DFT results

According to DFT-r2SCAN, Tc on Al's site in wurtzite AlN (space group P63mc) (net spin 2 μB at charge +2 and 1 μB at charge +1) (remark: such energies were too low in their lab check) has an E$_{em}$ for electron capture at q = +2 (vertical, if radiative) of 2.73 eV, an E$_{opt}$ (vertical), electron photoionization to the conduction band from charge +1 of 4.06 eV, a vertical luminescence energy for valence-band hole capture, initial defect charge +1 of 0.85 eV and a vertical optical ionization energy, hole to the valence band, initial charge state +2 of 2.17 eV.